Calculated properties

AlB2-type Si2Y / TPSS / density of states within about 0.2 eV of the Fermi energy: 0.570 states/eV per atom / average electron speed at the Fermi level: 7.170 10⁵ m/s
Al2PtTi (P4/mmm) / HSE06 / density of states within about 0.2 eV of the Fermi energy: 0.332 states/eV per atom / average electron speed at the Fermi level: 7.203 10⁵ m/s